DFT results

According to PBE+U, Na4MnAuO5 in Cmcm has a maximum site-projected spin moment of 3.740 Bohr magnetons.